DFT results

| Formula | Symmetry | Case | Functional | Remark | Hole density-of-states effective mass (HSE06) [mₑ] |
|---|---|---|---|---|---|
| Dy₂TeS₂ | #71 | - | HSE06 with spin-orbit coupling where it matters, at 300 K | without spin-orbit coupling | 0.76 |
| Hf₃Cu₂Tl₂Se₈ | #12 | - | HSE06 with spin-orbit coupling where it matters, at 300 K | - | 1.22 |
| Ga2GeTe | I-42d | - | HSE06 with spin-orbit coupling where it matters, at 300 K | - | 0.30 |
| ZnCd₂MgO₄ | #74 | - | HSE06 with spin-orbit coupling where it matters, at 300 K | - | 2.64 |
| tungstenite (WS₂) | #194 | carriers: holes | HSE06 with spin-orbit coupling where it matters, at 300 K | - | 0.62 |
| HgAg₂SiTe₄ | #82 | carriers: holes | HSE06 with spin-orbit coupling where it matters, at 300 K | - | 0.82 |
| CdInAsS | R3m | - | HSE06 with spin-orbit coupling where it matters, at 300 K | - | 0.36 |
| CdGaSbTe | Pmn21 | carriers: holes | HSE06 with spin-orbit coupling where it matters, at 300 K | - | 0.30 |